Calculated properties

- monoclinic Hg6SSe5 [C2, no. 5], Sb atom occupying a Se lattice site (site 2 of 3), 1 in 15: DD-RSH-CAM (remark: doubtful: a hybrid seldom loses a moment, so this one has probably kept a false state from its start) calculated widest band gap in the vicinity of the Fermi level 0.724 eV, calculated E_LUMO − E_HOMO 0.000 eV, net spin magnetization integrated over the cell 0.000 Bohr magnetons, largest single-site spin moment (m_max) 0.000 Bohr magnetons
- tetragonal BaAl2Ge2 [I4/mmm, no. 139], (100) face, 4.3 Å film: vdW-DF2 (remark: doubtful: it includes the strain energy of another functional's geometry) specific surface energy 0.61 J m⁻²